Calculated properties

YWO4 [C2/c], neutral H interstitial, 24-atom cell, from the pure elements
functional: HSE06
remark: doubtful: it includes the strain energy of another functional's geometry
E<sub>form</sub>: -0.02 eV

In7GaP4As4 [R3m], neutral P vacancy (site 1 of 4), 48-atom cell, from the pure elements
functional: TM
remark: doubtful: it includes the strain energy of another functional's geometry
E<sub>form</sub>: 2.59 eV

Mg<sub>2</sub>ScSbO<sub>6</sub> [R3], neutral missing Sc atom, 40-atom supercell, referenced to the pure elements
functional: LDA
remark: doubtful: it includes the strain energy of another functional's geometry
E<sub>form</sub>: 14.69 eV

HfTa<sub>4</sub>Nb<sub>2</sub>C<sub>7</sub> [P-1], neutral H interstitial, 28-atom supercell, referenced to the pure elements
functional: HSE06
remark: doubtful: it includes the strain energy of another functional's geometry
E<sub>form</sub>: 1.72 eV

MoAl<sub>12</sub> [Im-3], neutral interstitial Al, 52-atom cell, Mo-rich growth conditions
functional: PBEsol
remark: doubtful
E<sub>form</sub>: 2.10 eV

Ta<sub>2</sub>Mo [I4/mmm], neutral H interstitial, 27-atom cell, Ta-rich growth conditions
functional: PBEsol
E<sub>form</sub>: -0.39 eV

La8SiSb5 [I-4], neutral La interstitial, 28-atom cell, from the pure elements
functional: TM
remark: doubtful: it includes the strain energy of another functional's geometry
E<sub>form</sub>: 1.69 eV

YCu<sub>11</sub>Zn [P-1], neutral B interstitial, 26-atom supercell, referenced to the pure elements
functional: LDA
remark: doubtful: it includes the strain energy of another functional's geometry
E<sub>form</sub>: 1.03 eV

BaPt<sub>2</sub>Al<sub>2</sub> [P4/nmm], neutral antisite Al on the Pt sublattice (5-fold site), 30-atom supercell, referenced to the pure elements
functional: r2SCAN
E<sub>form</sub>: 2.07 eV

ordered GaAs<sub>0.125</sub>Sb<sub>0.875</sub> [P2], neutral missing Sb atom (site 1 of 3), 32-atom supercell, referenced to the pure elements
functional: LDA
remark: doubtful: it includes the strain energy of another functional's geometry
E<sub>form</sub>: 2.97 eV

Hg2Zn5Te7 [R3m], neutral Hg vacancy (site 1 of 2), 42-atom cell, from the pure elements
functional: PBEsol
remark: doubtful: it relaxed to a cell whose proportions differ from the given one's by over 8%
E<sub>form</sub>: 1.10 eV

MgTaRuIr [F-43m], neutral antisite Ta on the Ru sublattice, 32-atom supercell, referenced to the pure elements
functional: r2SCAN
E<sub>form</sub>: 2.64 eV